When monoclinic As2Cu in P21/c (gap: HSE06, wavelength: 589, thickness: 500) is calculated with r2SCAN with independent particles and HSE06's gap, the spread of the onset of absorption between polarisations is 0.29 eV, the absorption coefficient at 589 nm is 33.71 per μm, the limiting solar efficiency of a film 500 nm thick is 28.2 % and the electronic permittivity by independent particles is 16.41. We ran r2SCAN+U with independent particles and HSE06's gap on monoclinic F3Mn in C2/c (gap: HSE06, wavelength: 589, thickness: 500) and found that its spread of the onset of absorption between polarisations is 0.54 eV, its absorption coefficient at 589 nm is 0.00 per μm, its limiting solar efficiency of a film 500 nm thick is 14.6 % and its electronic permittivity by independent particles is 3.04. When cubic AuCs2I in Fm-3m (gap: G0W0, wavelength: 589, thickness: 500) is calculated with r2SCAN with independent particles and G0W0's gap, the spread of the onset of absorption between polarisations is 0.00 eV, the absorption coefficient at 589 nm is 0.00 per μm, the limiting solar efficiency of a film 500 nm thick is 0.0 %, the electronic permittivity by independent particles is 3.57 and the Abbe number is 22.9. When monoclinic AsMoO4 in P21/c (gap: HSE06, wavelength: 490, thickness: 500) is calculated with r2SCAN+U with independent particles and HSE06's gap, the spread of the onset of absorption between polarisations is 0.96 eV, the absorption coefficient at 490 nm is 2.37 per μm, the limiting solar efficiency of a film 500 nm thick is 13.7 % and the electronic permittivity by independent particles is 4.88.